DFT results

* Mn3 S2 Te2 Zn1 (space group R3m): hybrid DFT (HSE06) (remark: not the ground state) computed Eg 1.1 eV
* Cu2 In2 S1 Te3 (space group C2): MACE-MPA-0 (machine-learned potential) average volume per atom 29 Å^3/atom
* Zr3RhGa5 (space group P-62m): DFT-PBEsol C33 218.2 GPa, C44 109.5 GPa, polycrystalline Poisson's ratio ν (Hill average) 0.271, polycrystalline longitudinal sound velocity 5.488 km s⁻¹, polycrystalline shear wave velocity 3.077 km s⁻¹, θD from the mean sound velocity 397.7 K
* Hf3 Mo1 N4 (space group Pmm2): PET-OMAD-S (machine-learned potential) average volume per atom 11 Å^3/atom
* CsCl-type TiCo, +1% equibiaxial strain in (110): PET-OMat-S (machine-learned potential) lowest q = 0 optical phonon frequency ν_opt (minus sign if imaginary) 209.1 cm-1
* Cd1 Te4 Zn3 (space group P4̄m2), +1.6% (001) biaxial strain, out-of-plane dimension fixed: DFT-PBEsol strain energy per atom 4.692 meV atom⁻¹, average in-plane stress (tensile positive) 1.543 GPa
* Hf1 Pd2 Sn1 (space group Fm3̄m), lattice parameters set to LiPd₂Sn values: DFT (r2SCAN) lowest q = 0 optical phonon frequency ν_opt (minus sign if imaginary) 133.8 cm-1
* Ga1 In3 S2 Se2 (space group R3m), +1.5% [112̄0] uniaxial strain: rVV10 (remark: without LO-TO splitting) highest phonon wavenumber at q = 0 (without LO–TO splitting) 266 cm-1
* Cd3HgS3Se (space group Pm): r2SCAN+D4 average volume per atom 26 Å^3/atom
* InGaBi2S2 (space group Cm): r2SCAN+D3(BJ) (remark: without LO-TO splitting) highest phonon wavenumber at q = 0 (without LO–TO splitting) 292 cm-1
* Cl3 Te1 (space group Cm), under 2 GPa: r2SCAN+D3(BJ) (remark: without LO-TO splitting) highest phonon wavenumber at q = 0 (without LO–TO splitting) 325 cm-1
* Ag5 Sc1 Si1 (space group P4/mmm): MACE-MPA-0 (machine-learned potential) C44 23.72 GPa, polycrystalline Poisson's ratio ν (Hill average) 0.369, polycrystalline longitudinal sound velocity 3.658 km s⁻¹, polycrystalline shear wave velocity 1.669 km s⁻¹, θD from the mean sound velocity 211.2 K
* Al2 Br1 I1 S2 (space group P1): AFQMC atomisation energy per atom 3.843 eV/atom
* Al2 As3 In3 P2 (space group Imm2), applied [100]–[001] shear of +4.5%: hybrid DFT (HSE06) computed Eg 1.4 eV
* Nb2 S1 (space group P4/nmm): PBEsol+DMFT largest lasting magnetic moment of any d shell in the paramagnetic regime 0.120 μB, largest instantaneous d-electron local moment 1.710 μB, quasiparticle mass renormalization 1.109
* Si6Ge5C (space group P31m): AM05 (remark: doubtful: it includes the strain energy of another functional's geometry) mixing energy relative to SiC and SiGe in the P63mc structure 104.7 meV atom⁻¹
* CuAu-ordered copper aluminum diselenide: HSEsol+SOC computed lowest direct band-gap energy E_dir 1.976 eV [experiment: CuAlSe2 (I-42d): band gap 2.7 eV]
* Cd1 Mg3 Te4 (space group P4̄3m), under 2 GPa: HSE06+BSE refractive index n at 589 nm with electron-hole interaction 2.854
* Ge3Se4O2 (space group P1), +1.2% biaxial strain in the (010) plane: evGW0@PBEsol computed Eg 2.5 eV
* Bi1 Ge1 O5 Sb1 (space group Cm): DFT-PBEsol (remark: doubtful) hole effective mass (harmonic mean over directions) 2.932 m_0
* NaCO3 (space group R-3c): DFT (LDA) formation energy -1.6 eV/atom
* Nb1 P2 Ta1 (space group Pmm2), -1.5% equibiaxial strain in (010): r2SCAN+rVV10+SOC electronic density of states near the Fermi level (within about 0.2 eV) 0.090 states/eV per atom, strain energy per atom 7.878 meV atom⁻¹, average in-plane stress (tensile positive) -5.406 GPa
* BaCa2Zn (space group P4/mmm): DFT-PBEsol electronic density of states near the Fermi level (within about 0.2 eV) 1.094 states/eV per atom, average band velocity magnitude at EF 2.748 10⁵ m/s, Hill-averaged shear modulus GH 12.63 GPa, E_Hill 31.00 GPa, C11 41.70 GPa, C12 2.99 GPa
* titanium(IV) nitride (Ti₃N₄) (space group R3̄m): DFT-PBEsol C44 109.8 GPa, polycrystalline Poisson's ratio ν (Hill average) 0.362, polycrystalline longitudinal sound velocity 8.228 km s⁻¹, polycrystalline shear wave velocity 3.822 km s⁻¹, θD from the mean sound velocity 601.2 K